BaTiO3 perovskite with 2 Na on Ba sites and 1 oxygen vacancy per 8 f.u., lowest in energy of the configurations tested, no applied stress, space group Pm, referred to pseudocubic axes a ≤ b ≤ c by DFT-LDA (remark: the same calculation in r2SCAN+rVV10 missed its lab check; the cell is polar, so this may be a frozen ferroelectric's response) → ω_soft (E ∥ a) 64 cm^-1, soft-mode frequency along the b axis 92 cm^-1, soft-mode frequency ω_s in the c direction 255 cm^-1, relative contribution of the soft mode to the lattice dielectric constant along a 0.76, fractional soft-mode contribution to ε_ion along b 0.33, fractional soft-mode contribution to ε_ion along c 0.16
a (110) superlattice of perovskite CaTiO3 and CaZrO3, 1 and 1 cation planes in turn, stress-free, space group P21/c, pseudocubic axes a ≤ b by r²SCAN+rVV10 (remark: this method missed its lab check) → ω_soft (E ∥ a) 204 cm^-1, soft-mode frequency along the b axis 147 cm^-1, soft-mode frequency ω_s in the c direction 131 cm^-1, relative contribution of the soft mode to the lattice dielectric constant along a 0.13, fractional soft-mode contribution to ε_ion along b 0.15, fractional soft-mode contribution to ε_ion along c 0.17
Ca-alloyed rock-salt BaO containing 2 Ca in place of Ba per 16 formula units, one quasi-random cell, stress-free, space group Fmmm, pseudocubic axes a ≤ b ≤ c by r²SCAN+rVV10 (remark: this method missed its lab check; functionals disagree on whether it's polar; its symmetry isn't settled) → ω_soft (E ∥ a) 24 cm^-1, soft-mode frequency along the b axis -9 cm^-1, soft-mode frequency ω_s in the c direction -9 cm^-1, relative contribution of the soft mode to the lattice dielectric constant along a 0.94, fractional soft-mode contribution to ε_ion along b 0.87, fractional soft-mode contribution to ε_ion along c 0.87
anatase TiO2:Al,V (1 Al and 1 V at Ti sites, 16-formula-unit cell), lowest-energy configuration found, zero stress, space group Pm, axes of the ideal anatase cell with a ≤ b by GGA-PBEsol (remark: the same calculation in r2SCAN+rVV10 missed its lab check; the cell is polar, so this may be a frozen ferroelectric's response) → ω_soft (E ∥ a) 62 cm^-1, soft-mode frequency along the b axis 197 cm^-1, soft-mode frequency ω_s in the c direction 313 cm^-1, relative contribution of the soft mode to the lattice dielectric constant along a 0.18, fractional soft-mode contribution to ε_ion along b 0.26, fractional soft-mode contribution to ε_ion along c 0.18